DFT results

Task: estimate the r2SCAN meta-GGA result for In2AlP2As [P3m1] (+1% biaxial strain in the (0001) plane).
Answer: cell length a 4.163 Å, c-axis lattice parameter 10.03 Å, ρ 4.339 g/cm^3, mean nearest-neighbour distance 2.482 Å, shortest bond length from Al to its first coordination sphere 2.358 Å and longest Al–neighbour distance in the first coordination sphere 2.516 Å

Experimentally, NiAl3 (Pnma) has a density of 4 g/cm³.
Q: What does r2SCAN meta-GGA give for NiAl3 [Pmmm]?
A: The cell length a is 2.775 Å, the b lattice parameter is 3.616 Å, the ρ is 4.218 g/cm^3 and the mean nearest-neighbour distance is 2.611 Å.